DFT results

Au2B2STe2Se [C2] / DFT-PBEsol / ΔH_f: 0.10 eV per atom
MoSi5Ge6 [P3m1] / MACE-MPA-0 (machine-learned potential) / ΔH_f: 0.22 eV per atom
La2AuAl7 [P4mm] / r²SCAN+rVV10 / ΔH_f: -0.56 eV per atom
Ge3Si2 [R-3m] / TM (remark: doubtful: it includes the strain energy of another functional's geometry) / ΔH_f: 0.02 eV per atom
MgCu2GeSeTe3 [Cm] / DFT-r2SCAN / ΔH_f: -0.39 eV per atom
FeCo2InGa3 [C2/m] / SevenNet-l3i5 (machine-learned potential) / ΔH_f: -0.15 eV per atom
HfZrCo2Zn [Imm2] / revTPSS (remark: doubtful: it includes the strain energy of another functional's geometry) / ΔH_f: -0.34 eV per atom
Ca2RhCuGa [Imm2] / DFT-HSE06 / ΔH_f: -0.51 eV per atom
SrAs3 [C2/m] / PET-MAD-S 1.6 (machine-learned potential) / ΔH_f: -0.73 eV per atom
K3ScCl6 [R-3] / MACE-MPA-0 (machine-learned potential) / ΔH_f: -2.18 eV per atom
ZrAg5 [P-62m] / r²SCAN+SOC / ΔH_f: 0.01 eV per atom
La4PAsBiSb [P2/m] / SOGGA / ΔH_f: -1.30 eV per atom
Au2AgZn4 [R-3m] / PET-MAD-S 1.6 (machine-learned potential) / ΔH_f: -0.17 eV per atom
GePtO4 [Cmmm] / DFT-PBEsol / ΔH_f: -1.12 eV per atom
CdSnS2 [P4/mmm] / DFT-PBEsol / ΔH_f: -0.49 eV per atom
TiRh [Cmcm] / DFT-HSE06 / ΔH_f: -0.93 eV per atom [observed: TiRh (phase not stated): formation enthalpy = -143 kJ/mol (calorimetry at 1400 K, high-temperature mixing calorimetry)]
Ga4BSb5 [Imm2] / DFT-PBEsol / ΔH_f: 0.04 eV per atom
CdGaAsSe [R3m] / DFT (LDA) / ΔH_f: -0.40 eV per atom
La4InAgS8 [F-43m] / DFT-PBEsol / ΔH_f: -1.57 eV per atom
ζ′-Au5Sn / DFT-r2SCAN / ΔH_f: -0.01 eV per atom [observed: formation enthalpy = -34.8 kJ/mol, or -0.0601 eV/atom (ζ′, hcp)]
TaRh2Al [P4/mmm] / DFT-PBEsol / ΔH_f: -0.81 eV per atom
YScGe2 [Amm2] / r²SCAN+SOC / ΔH_f: -0.93 eV per atom
In4NSbPAs [Cm] / DFT-r2SCAN / ΔH_f: -0.14 eV per atom
TiNbAl2 [P4/mmm] / DFT (LDA) / ΔH_f: -0.38 eV per atom
CdBe2Zn2Se5 [R3m] / r²SCAN+SOC (remark: doubtful: it includes the strain energy of another functional's geometry) / ΔH_f: -0.79 eV per atom
LuIn2Te2S2 [Cm] / PET-OMAD-S (machine-learned potential) / ΔH_f: -0.73 eV per atom
ScTaO4 [C2/c] / vdW-DF-cx (remark: doubtful: it includes the strain energy of another functional's geometry) / ΔH_f: -3.39 eV per atom
GaPOTeSe2 [P1] / DFT-r2SCAN / ΔH_f: -0.67 eV per atom
CaZnO2 [R-3m] / DFT (LDA) / ΔH_f: -2.35 eV per atom
Co2PtNi [I4/mmm] / rMS-RPBEl (remark: doubtful: it includes the strain energy of another functional's geometry) / ΔH_f: -0.12 eV per atom
MnGa2 [P4/mmm] / DFT (LDA) / ΔH_f: -0.19 eV per atom
Ti6Rh2Mn3Co [I4mm] / DFT-PBEsol / ΔH_f: -0.55 eV per atom